First-principles data

| compound | symmetry | functional | G_H [GPa] | Hill-averaged Young's modulus [GPa] | C11 [GPa] | C12 [GPa] | C44 [GPa] | ν_H | expt. |
|---|---|---|---|---|---|---|---|---|---|
| zinc oxide (ZnO) | F4̄3m | vdW-DF | 49.36 | 132.5 | 175.2 | 122.9 | 75.38 | 0.343 | ZnO (P63mc): Young's modulus = 123.5 GPa (polycrystal, 298 K), Poisson's ratio = 0.358 (single crystal); ZnO (zincite, P63mc): shear modulus = 44.2 GPa (polycrystal, 298 K, 99% dense, ultrasonic interferometry) |